Calculated properties

formula & space group & system & method & result \\
\hline
Zn4Cr & - & (110)-cut slab, ~13 Å thick ({210} of the parent cubic lattice), outermost Zn replaced by Cu & r²SCAN & density of states within about 0.2 eV of the Fermi level 0.322 states/eV per atom; spin polarisation near the Fermi level -13.70 % \\
Ru2SrGe2 & I4/mmm & - & r2SCAN-L & density of states within about 0.2 eV of the Fermi level 0.425 states/eV per atom \\
HfZr2C3 & P-3m1 & (10-10) surface, 5.7 Å film & r2SCAN+rVV10+SOC & density of states within about 0.2 eV of the Fermi level 0.534 states/eV per atom \\
AuMoV2 & - & (100)-cut slab, ~9 Å thick, indexed on the ordered crystal's axes, outermost Au replaced by Pt & GGA-PBEsol & density of states within about 0.2 eV of the Fermi level 0.931 states/eV per atom; spin polarisation near the Fermi level 13.89 %; largest spin moment on one atom 1.881 μB \\